{"formula": "gas-phase electron-impact dissociative ionization e + P(O)H₂ → PH₂⁺ + O + 2e", "xc": "B2GP-PLYP-D3(BJ)//ωB97X-D3(BJ)", "remark": "not checked against measurements", "0 K thermochemical threshold energy [eV]": 14.38}
{"formula": "gas-phase dissociative electron attachment e⁻ + MoCpMe(CO) → MoMe(CO) + Cp⁻", "xc": "PBE0-D3(BJ)//ωB97X-D3(BJ)", "remark": "not checked against measurements; a ground state's spin is unsure", "0 K thermochemical threshold energy [eV]": 2.10}
{"formula": "the gas-phase dissociative ionization e⁻ + (SiMe2OMe)2O → CH3OSi(CH3)2OSi(CH3)2OCH2 + H⁺ + 2 e⁻", "case": "parent molecule: 1,3-dimethoxytetramethyldisiloxane", "xc": "PBE0-D3(BJ)//ωB97X-D3(BJ)", "remark": "not checked against measurements", "0 K thermochemical threshold energy [eV]": 17.54}
{"formula": "gas-phase ion-pair formation e⁻ + TeMeBr → TeBr⁻ + CH3⁺ + e⁻", "xc": "r²SCAN-D4//ωB97X-D3(BJ)", "remark": "not checked against measurements", "0 K thermochemical threshold energy [eV]": 9.89}
{"formula": "the gas-phase dissociative electron attachment e⁻ + Al(allyl)Me2 → AlMe2⁻ + allyl", "xc": "B2GP-PLYP-D3(BJ)//ωB97X-D3(BJ)", "remark": "not checked against measurements", "0 K thermochemical threshold energy [eV]": 2.08}
{"formula": "gas-phase dissociative ionization e⁻ + SiMe2(OSiMe3)2 → (CH3)3SiOSi(CH3)OSi(CH3)3⁺ + CH3 + 2 e⁻", "case": "parent molecule: octamethyltrisiloxane", "xc": "B2GP-PLYP-D3(BJ)//ωB97X-D3(BJ)", "remark": "not checked against measurements", "0 K thermochemical threshold energy [eV]": 9.44}
{"formula": "dissociative attachment of a free electron to SnFCl₃ (gas phase, products SnCl₃⁻ and F)", "xc": "CCSD(T)//ωB97X-D3(BJ)", "remark": "not checked against measurements", "0 K thermochemical threshold energy [eV]": 0.58}
{"formula": "gas-phase dissociative electron attachment e⁻ + Si(O)HMe → Si(O)Me + H⁻", "xc": "r²SCAN-D4//ωB97X-D3(BJ)", "remark": "not checked against measurements", "0 K thermochemical threshold energy [eV]": 2.72}